* zinc-blende aluminum arsenide (F4̄3m), In-on-Al substitution, with 1 × 10²⁰ cm⁻³ of charge-neutral defects: HSE06 (partly with r2SCAN force constants) + T-matrix and Boltzmann transport (remark: the same calculation in r2SCAN missed its lab check) average phonon-defect scattering rate at 0.5 THz due to the mass difference only 0.023 ns⁻¹, average phonon-defect scattering rate at 1 THz due to the mass difference only 0.49 ns⁻¹, average phonon-defect scattering rate at 1.5 THz due to the mass difference only 4.6 ns⁻¹, average phonon-defect scattering rate at 2 THz due to the mass difference only 46 ns⁻¹, average phonon-defect scattering rate at 3 THz due to the mass difference only 42 ns⁻¹, average phonon-defect scattering rate at 4 THz due to the mass difference only 29 ns⁻¹
* reaction Mo(N(CH3)2)2* + H* → Mo(N(CH3)2)* + HN(CH3)2* on Mo(110): harmonic transition-state theory on r2SCAN+rVV10//rev-vdW-DF2 (remark: the same calculation in rev-vdW-DF2 missed its lab check on barriers; the saddle is only one stage's, and another may be higher; DFT didn't follow the whole path) log10 of the forward rate constant in s⁻¹ at 200 °C, per site at unit coverages -7.5, log10 of the forward rate constant in s⁻¹ at 300 °C, per site at unit coverages -3.8, log10 of the forward rate constant in s⁻¹ at 400 °C, per site at unit coverages -1.2, 300 °C reverse rate constant per site at unit coverages, log10(k/s⁻¹) 9.1
* hole-induced peroxide defect (self-trapped holes, net charge +2) in amorphous In-Ga-Zn oxide of atomic ratio In:Ga:Zn = 3:1:2, on atoms within a few Å of an O site at the top of the valence band, originally bonded to Ga at 1.86 Å, Zn at 1.98 Å, Zn at 2.16 Å, In at 2.21 Å, Fermi level at the conduction band minimum, against the perfect film: HSE06 (remark: a learned potential made the glass; not checked against measurements, and a related check on crystals missed; one site in one model) formation energy in charge state +2 2.46 eV
* am-InGaZnO₄, In atom (bonded to 6 O at 2.05 to 2.37 Å), pristine, quenched model 7: r2SCAN (remark: such values missed their lab check, which had only other elements; a learned potential made the glass) ¹¹⁵In NMR quadrupolar coupling parameter C_Q -212 MHz, asymmetry parameter η of the electric field gradient tensor 0.47
* hydrogen at the Σ5 (310)[001] symmetric tilt grain boundary in fcc iridium, solute coverage of one atom per 0.94 nm²: PBEsol (remark: only its sign in r2SCAN was checked against measurements) Rice-Wang strengthening energy per solute atom (positive = strengthening, negative = embrittling), solute in its most stable site on either fracture surface -0.95 eV
* one HF molecule on free-standing monolayer h-BN with a ten-atom hole (two fused rings) whose 8 rim atoms each carry one H, transition state for passage through the defect, whose two faces differ after relaxation, one taken as the upper: r2SCAN+rVV10 F-H bond length in the molecule 0.943 Å, pore expansion (mean in-plane displacement of the nearest atoms away from the guest) 0.02 Å, maximum atomic displacement in the sheet 0.54 Å, distortion energy of the sheet 0.03 eV, net spin magnetic moment μs 0.00 μB
* Si vacancy on the Si-terminated (010) surface of CrB-type ZrSi, non-reconstructed surface, lowest-γ termination: PBEsol + transition-state theory with r2SCAN vibrations (remark: the same calculation in r2SCAN missed its lab check on pure metals' adatoms) log10 D_defect (cm²/s) at 300 °C, ⊥ [001] -21.8, log10(δD_s / cm³ s⁻¹) at 100 °C across [001], stoichiometric crystal -62.3, log10(δD_s / cm³ s⁻¹) at 300 °C across [001], stoichiometric crystal -43.9, log10(δD_s / cm³ s⁻¹) at 400 °C across [001], stoichiometric crystal -38.8
* V_Al at a (213̄0) 180° domain wall in wurtzite AlN, IDB* wall with one kink per 2.5 unit cells, moving by kink propagation, q = -3, wall area per defect 82 Å²: LDA on r2SCAN+rVV10 geometries (remark: not checked against measurements) barrier to domain-wall motion in the defect-free reference, same wall area 0.976 eV
* oxygen vacancy near the a-Al₂O₃/a-In₃GaZn₂O₈ interface, 0.6 Å into the amorphous In3GaZn2O8 from interface 2, total charge 0, reaction: the O vacancy + H2 → 2 H on its cations: r2SCAN (remark: one path at one site in one model; more than one step, with one saddle converged; the products have a lower arrangement; a lower spin state wasn't relaxed; not checked against measurements) energy of the transition state relative to the final state 0.91 eV
* HfSiO4 (I41/amd), B on Si's site next to interstitial H, charge 0, C1 symmetry, local vibrational mode: the 3rd highest of 4: r2SCAN (remark: may lie within the host's longitudinal optical band) fraction of the mode's kinetic energy localized on the defect's B atom 0.45, fractional contribution to the mode's kinetic energy from the larger contributor of 2 oxygen atoms 1.39 Å from the defect's boron 0.09, normalized kinetic energy distribution (KED) weight in the mode for a neighboring O atom 1.41 Å away from the defect's B 0.09, fraction of the mode's kinetic energy localized on the defect's H atom 0.04, KE(O)/KE(mode) for O at 1.39 Å from defect B (lower ratio of 2 such atoms) 0.02, angle between the c axis and the displacement of the defect B atom 78 degrees
* N on the O sublattice at the 180° domain boundary on (100) in polar orthorhombic ZrO₂ (Pca2_1, No. 29), tetragonal motif maintained across the boundary, polar layers not offset, defect with charge -1 at (0.25, 0.75, 0.25) in the paraelectric parent cell, O site in 3-fold coordination, 51 Å² of boundary per defect: HSE06 on r2SCAN+rVV10 geometries (remark: not checked against measurements; uncorrected for its images' field, which can attract the wall) defect energy offset between the two domains, magnitude 0.001 eV
* gas-phase dissociation Rh(Me-amd)(C2H4)2⁺ → Rh(C2H4)2 + Me-amd⁺ (rearranged), Me-amd: N,N'-dimethylacetamidinato: ωB97M-V//ωB97X-D3(BJ) (remark: not checked against measurements) E_diss at 0 K 4.71 eV
* silyl-transfer reaction TaF₅ + SiHCl₃ → Ta(SiCl₃)F₄ + HF in the gas phase: PBE0-D3(BJ)//ωB97X-D3(BJ) (remark: not checked against measurements; the saddle lies below the separated products) H(TS) − H(separated reactants) at 298 K on the singlet (S = 0) surface 159.3 kJ mol⁻¹
* otherwise H-covered Si(001)-2×1 at ε∥ = −1.5%, reaction Cl* + H* → HCl(g) (recombinative desorption) at the two atoms of one dimer (Si-Cl and Si-H), cell cross-section 2.29 nm² parallel to the surface: transition-state theory on HSE06-D3(BJ)//r2SCAN+rVV10 (remark: r2SCAN+rVV10 missed its lab check on barriers; the products lie above the transition state; the saddle may be that of another motion) log k (base 10, s⁻¹), 400 °C -5.7, log k (base 10, s⁻¹), 600 °C -1.0, log k (base 10, s⁻¹), 800 °C 2.0, log k (base 10, s⁻¹), 1000 °C 4.0
* one Ne atom on free-standing monolayer 1H-WS2 with two S vacancies, one in each face and as close as they can be, at the transition state for passing through: r2SCAN+rVV10 (remark: bonds of the sheet break open; new bonds form within the sheet) computed HOMO–LUMO gap at the Γ point in a periodic sheet of 79 atoms 0.60 eV
* BuOH adsorbed on diamond(100)-(2×1), with one H on each dimer atom, associative (non-dissociative) adsorption at 0.99 nm⁻²: r2SCAN+rVV10 (remark: not checked against measurements) ΔE_ads (negative means binding) -0.41 eV
* Si dangling bond back-bonded to three N atoms near the interface of Si₃N₄ on the polar faces of GaN, 1.0 Å into the amorphous Si3N4 from interface 2, the N face, (000-1), of GaN against Si3N4, total charge 0, reaction: Si-H + HF → Si-F + H2: HISS (remark: one path at one site in one model; not checked against measurements) Ea (forward) 2.15 eV, energy of the transition state relative to the final state 2.01 eV, reaction energy ΔEr (EFS − EIS) 0.15 eV
* gas-phase ion-pair dissociation e⁻ + POCl → PCl⁺ + O⁻ + e⁻: CCSD(T)//ωB97X-D3(BJ) (remark: not checked against measurements) thermochemical threshold at 0 K 14.28 eV
* Ir single atom on defective free-standing 1H-MoS₂ monolayer with a four-atom vacancy (1 Mo + 3 neighbouring S) cut from the upper side: HSE06+rVV10 on r2SCAN+rVV10 geometries (remark: the same calculation in r2SCAN+rVV10 missed its lab check) adsorption energy at the most stable site, relative to the isolated atom (positive = bound) 7.94 eV, energy change from an adatom on the pristine sheet to the most stable site -4.91 eV
* intermediate of the gas-phase protolysis Pt(MeCp)(CH3)3 + HI → Pt(MeCp)(CH3)2I + CH4, singlet state, with the old Pt-C and the new H-C as its only reacting bonds: ωB97M-V//ωB97X-D3(BJ) (remark: not checked against measurements) enthalpy change from the free reactants at 298 K 71.1 kJ mol⁻¹
* thermal ALD of PtSi on Si-terminated PtSi(011) (axes b < a < c) from Pt(CH3)3Cp, then SiH4, then H2, doses: 10 Pa for 2 s then 100 Pa for 10 s then 100 Pa for 10 s, with 5 s purges: a mean-field microkinetic model on RPBE//rev-vdW-DF2 (worse than guessing on published processes) (remark: this model missed its lab check; the model has no sink for the precursor's carbon, so any that stays limits growth; saturation is unsure, as dense layers rebuild the surface; no growth of PtSi; that may be false, as this functional puts deposition too far uphill) net number of Pt atoms deposited per unit area per cycle at 100 °C 0.00 atoms/nm², net number of Si atoms deposited per unit area per cycle at 100 °C 0.00 atoms/nm², net number of Pt atoms deposited per unit area per cycle at 200 °C 0.00 atoms/nm², net number of Si atoms deposited per unit area per cycle at 200 °C 0.00 atoms/nm², net number of Pt atoms deposited per unit area per cycle at 300 °C 0.00 atoms/nm², net number of Si atoms deposited per unit area per cycle at 300 °C 0.00 atoms/nm²
* wurtzite AlN with 25% Mg and 12.5% Ta on the cation sublattice, (0001)-oriented film at 0% biaxial strain, single Al₃₀Mg₁₂Ta₆N₄₈ special quasirandom structure, monodomain: PBEsol (remark: not checked against measurements) e33 2.15 C m⁻², e31 -0.59 C m⁻², e15 -0.29 C m⁻², effective piezoelectric stress coefficient e31,f of a clamped film -1.72 C m⁻²
* TaI4 adsorbed on Al-terminated Al3Ta(110): RPBE//rev-vdW-DF2 (remark: the same calculation in rev-vdW-DF2 missed its lab check) binding energy to the surface (negative if bound) -1.96 eV, E_f [reference phases: Ta(s), HI(g), H₂(g)] -4.13 eV
* bare, unpassivated (101) surface of the anatase polymorph of TiO₂, Si atom (in C3H9Si; bonded to 3 C, and to O of the surface) of reacted SiMe3Cl (split into C3H9Si (on O) and Cl (on Ti)), adsorbed at a surface density of 0.86 × 10¹⁴ per cm²: HSE06 ΔSCF on r2SCAN+rVV10 geometries (remark: its lab check passed, but had no case like this; other products may be lower) BE(Si 2p3/2) relative to E_vac of the surface prior to adsorption (single-line experimental calibration) 106.35 eV
* B3 aluminum phosphide, As-on-Al substitution, neutral charge state: r2SCAN distance of the arsenic atom from its nominal lattice position 0.00 Å
* surface reaction cyclo[C(CH₂CH₃)CH₂CH₂CH₂CH₂](ads) → cyclo[C(CH₂CH₃)CH₂CH₂CH₂CH](ads) + H(ads) on Ni(111): optB88-vdW//rev-vdW-DF2 (remark: not checked against measurements) ΔEr (each adsorbed species calculated separately) -0.49 eV
* amorphous In-Ga-Zn oxide (In:Ga:Zn = 2:1:3), Zn atom (bonded to 5 O; 2.26 Å from the defect) at interstitial H (charge +1; as a hydroxyl; nearest metals Zn at 2.3 Å, Zn at 2.4 Å, Ga at 2.5 Å, In at 2.9 Å and In at 2.9 Å): LAK on r2SCAN geometries (remark: such values missed their lab check; a learned potential made the glass) electric quadrupole interaction constant C_Q(⁶⁷Zn) 23.3 MHz
* reaction Ti(N(CH3)2)2(NH)* → Ti(N(CH3)2)(NH)* + N(CH3)2* on N/Ti-terminated TiN(100): optB88-vdW//rev-vdW-DF2 (remark: this method puts whole depositions too far uphill) ΔEr (each adsorbed species calculated separately) 1.25 eV
* OH/4H-SiC(0001) (1 OH per surface Si site), etch step (*C)3Si(OH) + HF(g) → (*C)2SiF(OH) + *CH (HF breaking the Si-C back bond), computational cell spanning 0.98 nm² in the surface plane: HSE06-D3(BJ)//r2SCAN+rVV10 with a ωB97M-V cluster correction (remark: not checked against measurements; on the hexagonally stacked one of this polytype's two terraces) reactant adsorption energy (negative if bound) -0.43 eV, product energy minus the sum of the isolated reactant energies 1.52 eV
* cubic gallium arsenide (GaAs) (F4̄3m), [211] tensile deformation with full transverse and shear relaxation: HSE06 on r2SCAN geometries (remark: on a coarse k-mesh that may miss the band edges) energy gap Eg at the strain of maximum r2SCAN stress 0.06 eV
* Ru(EtCp)2 adsorbed on bare RuAl(110), associative (non-dissociative) adsorption at 1.00 nm⁻²: rev-vdW-DF2 (remark: partly dissociated, with a bond stretched by over 18%; at best metastable, as a reacted form is lower in r2SCAN+rVV10) shortest C(adsorbate)-Ru(surface) bond length 2.15 Å
* gaseous CoMe(CO), name: carbonyl(methyl)cobalt: ωB97M-V without VV10//ωB97X-D3(BJ) (remark: not checked against measurements) rotationally averaged electronic polarisability in the static limit 8.88 Å3